Simulation summary

r²SCAN run on zinc-blende Ge0.5Si0.5(210) surface (F-43m) finished: surface energy = 1.38 J/m²
r²SCAN run on CaPtZn2 (Cmcm), (112) surface finished: surface energy = 0.92 J/m²
r2SCAN+rVV10 run on Ag2PbCdTe3S(11-1) surface (Cm) (remark: perhaps lowered by a distortion) finished: surface energy = 0.41 J/m²
r2SCAN+rVV10 run on HfTaSe(001) surface (P4/nmm) finished: surface energy = 0.28 J/m²
r²SCAN run on FeCo5(131) surface (Cmmm) finished: surface energy = 2.47 J/m²
r²SCAN run on SrIr2GaSi(101) surface (P4/nmm) finished: surface energy = 1.38 J/m²
GGA-PBEsol run on Ti2AlC MAX phase(0001) surface finished: surface energy = 2.12 J/m²
r2SCAN+rVV10 run on wurtzite cadmium(II) selenide(11-20) surface finished: surface energy = 0.44 J/m²
r²SCAN run on CaRhIn(210) surface (Pnma) finished: surface energy = 0.97 J/m²
r²SCAN run on RbCu3Se2(0001) surface (P-3m1) finished: surface energy = 0.24 J/m²
r²SCAN run on Lu5In3(10-11) surface (P63/mcm) finished: surface energy = 1.23 J/m²
r2SCAN+rVV10 run on Cu2SiTe2Se(100) surface (Cmc21) finished: surface energy = 0.34 J/m²
r²SCAN run on TiSb2 (I4/mcm), (211) surface finished: surface energy = 0.95 J/m²
r²SCAN run on ordered PdIn0.5Al0.5(110) surface (Fm-3m) finished: surface energy = 1.03 J/m²
r²SCAN run on KSr2BiO5(011) surface (Immm), another cut (remark: may be polar) finished: surface energy = 0.95 J/m²
r²SCAN run on Dy2Fe14Al3(01-11) surface (R-3m) finished: surface energy = 1.90 J/m²
r²SCAN run on LaCu2Ga5(103) surface (Immm) finished: surface energy = 0.74 J/m²
r2SCAN+rVV10 run on chalcopyrite ZGP(213) surface (I-42d) finished: surface energy = 1.15 J/m²
r²SCAN run on Hf2Ti3N4(10-12) surface (P-3m1) finished: surface energy = 2.07 J/m²
r2SCAN+rVV10 run on Ag3Pb2Cl7(010) surface (Cm) finished: surface energy = 0.42 J/m²
r²SCAN run on Pd3Cu13(114) surface (P4/mmm) finished: surface energy = 1.54 J/m²
r2SCAN+rVV10 run on Cu2In2SeS3 (C2), (110) surface finished: surface energy = 0.63 J/m²
r²SCAN run on LiCaNi2Ge2(10-12) surface (P-3m1), no spin finished: surface energy = 1.21 J/m²
r2SCAN+rVV10 run on CuS2Br6(11-1) surface (P-1) finished: surface energy = 0.24 J/m²